Simulation summary

Crystal; Method; Intrinsic activation energy of the surface step, from the adsorbed reactant [eV]
H-transfer step from adsorbed CH3CH(CH3)CH2C(CH3)CH3 to the Ru(10-15) surface, CH3CH(CH3)CH2C(CH3)CH3* → CH3CH(CH3)CHC(CH3)CH3* + H*; RPBE//rev-vdW-DF2; 0.00